| formula | symmetry | theory | result |
|---|---|---|---|
| Ga7AlAs8 | F-43m | r2SCAN | ∂Eg/∂p 104 meV/GPa; calculated volumetric deformation potential of the energy gap -7.56 eV; B 72.8 GPa |
| monoclinic OsO₂F₃ | Pc | r²SCAN+rVV10 | ∂Eg/∂p 9.7 meV/GPa; calculated volumetric deformation potential of the energy gap -0.22 eV; calculated derivative of the smallest direct gap with respect to ln V -0.22 eV; B 22.3 GPa |